Simulation summary

Calculations on N2H4* dissociation to 2 NH2* on the Mo(110) surface covered with 1.7 (CH3)3CN per nm² (in-plane cell area 1.75 nm²) with r2SCAN+rVV10//rev-vdW-DF2 (remark: not checked against measurements) yield an energy change of the surface reaction, each species adsorbed on its own of -2.92 eV.

Calculations on the reaction CH2C(C)CH2* → CH2C(C)CH* + H* on Ru(0001) with rev-vdW-DF2 (remark: not checked against measurements) yield an energy change of the surface reaction, each species adsorbed on its own of 0.10 eV.

With rev-vdW-DF2//r2SCAN+rVV10, we obtain for the reaction O-H* + O-Si(SiCl3)Cl2* → (O)2Si(SiCl3)Cl* + HCl (later ligand exchange; following O-H* + Si2Cl6 → O-Si(SiCl3)Cl2* + HCl; the grafted Si is bonded to one O of the surface; SiCl3 = trichlorosilyl) on OH-covered a-SiO2 with 4.1 OH nm⁻² (A = 1.45 nm² per surface cell) (remark: not checked against measurements; may be largely strain; one patch of a glass that a learned potential made) a reaction energy with products at infinite separation of 0.94 eV, a reaction energy with products still adsorbed of 0.67 eV and a desorption energy of the gas-phase product of 0.27 eV.